First-principles data

ScRh3 on AlN(0001) was studied in r2SCAN, where its γ_int equals 1.18 J/m². Within r2SCAN, AuCu3 on AlN(0001) is found to have a γ_int of 1.94 J/m². Y(0001) on Al-ended V2AlC(0001) (211 MAX structure) was studied in r²SCAN+rVV10, where its separation between the metal and substrate slabs equals 2.48 Å. monolayer ZrSe3 on Re(10-10) was studied in r²SCAN+rVV10 (remark: the sheet didn't stay whole), where its unrelaxed separation energy per unit area equals 3.414 J/m², its sheet-to-surface distance equals 1.842 Å, its work function Φ of the contact equals 4.817 eV and its vacuum level (VL) shift due to the added sheet equals 0.214 eV. hexagonal CaAgP(10-10) grown on orthorhombic molybdenum trioxide (100) was studied in r²SCAN+rVV10, where its work of separation equals 1.32 J/m², its minimum distance across the interface d_min equals 1.68 Å and its interface dipole potential equals -3.70 eV. Within r²SCAN with hybrid band edges, the 4H-SiC–a-Nb0.7La0.3O2.2 interface (remark: a learned potential made the glass) is found to have a valence band offset (barrier for holes) of 2.336 eV. Within r²SCAN with hybrid band edges, the gallium arsenide–a-Si0.6Al0.4O0.72N0.72 interface (remark: a learned potential made the glass; this method failed its lab check) is found to have a conduction band offset (Si0.6Al0.4O0.72N0.72 relative to GaAs) of 2.521 eV and a valence band offset (barrier for holes) of 2.083 eV. Be3Mo on an a-Al2O3 substrate was studied in r2SCAN (remark: a learned potential made the glass), where its work function of the separated electrode equals 4.014 eV and its unrelaxed interfacial separation energy per unit area equals 2.639 J/m². Within r²SCAN+rVV10, CuPd(110) on Mg-ended KMgF3(001) (cubic perovskite structure) (remark: this method failed a lab check: a work of adhesion's change between two substrates) is found to have a work of separation of 0.60 J/m², a work of adhesion (capped at twice the metal surface energy) of 0.60 J/m² and a Young contact angle θ_Y of 134 °. cubic BaMoO3(111) grown on MAX-phase V2GaC(0001) was studied in r²SCAN+rVV10, where its work of separation equals 3.03 J/m², its minimum distance across the interface d_min equals 2.57 Å and its work function difference (BaMoO3 minus V2GaC) equals -0.98 eV. tetragonal tin dioxide (110) with a hexagonal cadmium sulfide (10-10) overlayer was studied in r²SCAN+rVV10 (remark: this method missed its lab check), where its valence band lineup (CdS measured from SnO2) equals 0.89 eV and its conduction band lineup (CdS measured from SnO2) equals 0.71 eV. Within HSE06 + SOC, the HgZnS (Hg fraction 0.4375)/zinc selenide heterojunction, strained to GaAs (001) is found to have a conduction band lineup (ZnSe measured from Hg0.4375Zn0.5625S) of 0.898 eV, a valence band lineup (Hg0.4375Zn0.5625S measured from ZnSe) of -0.294 eV, a calculated band gap E_g of Hg0.4375Zn0.5625S of 1.714 eV and a calculated band gap E_g of ZnSe of 2.318 eV. Within r²SCAN with HSE06 band edges, the interface between zirconium carbide and zinc oxide (0001) (remark: this method failed its lab check) is found to have a Φ_Bn of -0.01 eV and a Φ_Bp of 2.51 eV. rhombohedral KPrS2(0001) grown on trigonal SrZn2P2(0001) was studied in r²SCAN+rVV10, where its work of separation equals 0.33 J/m², its minimum distance across the interface d_min equals 3.32 Å and its interface dipole potential equals -1.63 eV. cubic ZrRh3(100) grown on orthorhombic zinc orthostannate (001) [spinel (100)] was studied in r²SCAN+rVV10 (remark: this method failed a lab check: work of separation), where its work of separation equals 2.41 J/m². Within r²SCAN+rVV10, orthorhombic Cu3Sn(100) grown on tetragonal tantalum dioxide (100) is found to have a work of separation of 0.96 J/m², a minimum distance across the interface d_min of 2.04 Å and a work function difference (Cu3Sn minus TaO2) of -0.04 eV. tetragonal Nb4N5(001) grown on inverse perovskite Ti3InN(100) was studied in r²SCAN+rVV10, where its work of separation equals 4.19 J/m², its minimum distance across the interface d_min equals 2.03 Å and its work function difference (Nb4N5 minus Ti3InN) equals -0.63 eV. Within r²SCAN+rVV10, orthorhombic hafnium monosilicide (001) grown on cubic V3Ge(111) is found to have a work of separation of 3.83 J/m², a minimum distance across the interface d_min of 2.37 Å and a work function difference (HfSi minus V3Ge) of -0.17 eV. Within r2SCAN, crystalline Hf3MoC4 on an a-ZrO2 substrate, with 2 interfacial O atoms per nm² (remark: a learned potential made the glass) is found to have a work function of the separated electrode of 5.392 eV and an unrelaxed interfacial separation energy per unit area of 4.164 J/m². the interface between niobium monoxide and In2AsP(001) was studied in r2SCAN, where its γ_int equals 0.01 J/m². Within HSE06 + SOC, the SiGe (Ge fraction 0.875)/AlGaAs (Al fraction 0.4375) heterojunction, strained to GaAs (110) is found to have a valence band lineup (Si0.125Ge0.875 measured from Al0.4375Ga0.5625As) of 0.798 eV, a calculated band gap E_g of Si0.125Ge0.875 of 0.764 eV and a calculated band gap E_g of Al0.4375Ga0.5625As of 1.921 eV. Within r²SCAN+rVV10, the Si-terminated titanium silicon carbide (0001)–titanium nitride (001) interface is found to have a work of separation of 1.89 J/m², a work of adhesion (capped at twice the metal surface energy) of 1.89 J/m², a Young contact angle θ_Y of 86 ° and a separation between the metal and substrate slabs of 2.59 Å. P4mm PbTiO3(100) on P-3m1 Pr2O2Se(01-11) was studied in r²SCAN+rVV10 with HSE06 band edges (remark: 4f levels left out), where its valence band lineup (PbTiO3 measured from Pr2O2Se) equals -0.73 eV and its conduction band lineup (PbTiO3 measured from Pr2O2Se) equals -0.87 eV. the silicon–a-Ta0.6Hf0.4O2.3 interface was studied in r2SCAN (remark: a learned potential made the glass; this method failed its lab check), where its insulator density equals 7.550 g/cc and its high-frequency dielectric constant of the insulator equals 4.013.